Computed values

crystal; space group; functional; remark; lowest optical phonon at the zone centre (negative if imaginary) [cm⁻¹]
V4AuAlC2; P-6m2; PBEsol; -; 86.75
monoclinic Hf₅C₄N; C2/m, No. 12; PET-MAD-S 1.6 (machine-learned potential); -; 107.9
tetragonal Y₄ScSb₅; I4/m, No. 87; SevenNet-l3i5 (machine-learned potential); -; 47.35
monoclinic barium molybdate(VI); P2₁/m, No. 11; PET-MAD-S 1.6 (machine-learned potential); -; 49.03
tetragonal Mg₄Sc₅Ni; P4/mmm, No. 123; PBEsol; -; 60.81
tetragonal HfAlC₂; P4/mmm, No. 123; PBEsol; -; 153.0
hexagonal Sc₃CoGa₃Sn₂; P6̄2m, No. 189; MACE-MPA-0 (machine-learned potential); -; 87.19
hexagonal Ca₃STe₂; P6₃/mmc, No. 194; PET-OMat-S (machine-learned potential); -; 25.54
TaFe4Al3; P4/mmm; PBEsol; -; 95.56
tetragonal Ti₅Ru₄Pd; P4/mmm, No. 123; PBEsol; -; 65.78
monoclinic TaNb₂Al₉; C2/m, No. 12; PET-OMat-S (machine-learned potential); -; 106.2
orthorhombic AuAg₅Zn₆; Cmmm, No. 65; PBEsol; -; 21.27
Sc4FeZn3; P4/mmm; MACE-MPA-0 (machine-learned potential); -; 67.11
tetragonal CaRhAsF; P4/nmm, No. 129; PET-MAD-S 1.6 (machine-learned potential); -; 88.45
BaGa2Ge2; Cmcm; PBEsol; -; 55.54
MgBeCd2Te4; Cm; PBEsol; -; 30.85
monoclinic RbAgInCl₆; C2, No. 5; PET-OMat-S (machine-learned potential); -; 39.49
orthorhombic La₂Cu₂Ga; Immm, No. 71; MACE-MPA-0 (machine-learned potential); doubtful: it relaxed to a cell whose proportions differ from the given one's by over 8%; 69.18
tetragonal AgCu₄Al₂; I4/mmm, No. 139; PBEsol; -; 97.72
rhombohedral TlAsTe₂; R3m, No. 160; PBEsol; -; 46.50
tetragonal Ta₄GaB; P4/mcc, No. 124; PBEsol; -; 84.18
Co2In3; P-3m1; PBEsol; -; 114.7
tetragonal CaRuSn; P4/nmm, No. 129; PET-OMAD-S (machine-learned potential); -; 94.10
cubic Ra₂SrPtO₆; Fm3̄m, No. 225; PET-MAD-S 1.6 (machine-learned potential); -; -76.00